Simulation summary

Sr4Cu2Al3 [C2/m], (110) surface, 7.8 Å film | HSE | work function φ: 2.46 eV
VSn$_{3}$S$_{6}$Se$_{2}$ [P2/m, no. 10], Pb$_{\mathrm{Sn}}$ (site 2 of 3), 1 in every 6 substituted | r²SCAN (remark: doubtful: it includes the strain energy of another functional's geometry) | substitution energy E$_{sub}$: 0.99 eV
UPTe [I4/mmm, no. 139], neutral Vac$_{\mathrm{P}}$, calculated in a cell of 30 atoms | GGA-PBEsol | mean outward NN displacement Δr around the defect: -0.031 Å | maximum atomic displacement in the host lattice: 0.177 Å
Ta3Mo4Cr [P4/mmm], (110) surface, 4.5 Å film | r²SCAN | mean nearest-neighbour distance: 2.533 Å | slab thickness between the outermost nuclei: 2.140 Å | shortest interatomic distance: 2.334 Å